Computed values

compound; system; method; remark; result
clean C54-TiSi2(001); "surface Ti atom (bonded to 8 Si, and to S of the adsorbate; level with the adsorbate-free surface's top heavy atom) beside intact adsorbed MeSH, areal coverage of 0.64 per square nanometer"; r²SCAN ΔSCF on r²SCAN+rVV10 geometries; "its lab check passed, but had no case like this; the thin slab distorts; the surface is metastable, as it has a lower form"; "Ti 2p3/2 binding energy shift relative to the substrate peak 0.51 eV; initial-state contribution to the substrate-referenced titanium 2p3/2 binding-energy shift 0.84 eV; final-state component of the Ti 2p3/2 CLS (referenced to the substrate line) -0.33 eV"
bare TiN(100); "surface Ti atom (bonded to 5 N, and to Si of the adsorbate; level with the adsorbate-free surface's top heavy atom) beside intact adsorbed SiH2I2, coverage 0.86 per nm²"; PBEsol ΔSCF on r²SCAN+rVV10 geometries; "its lab check passed, but had no case like this; partly dissociated, with a bond stretched by over 18%"; Ti 2p3/2 binding energy shift relative to the substrate peak 0.04 eV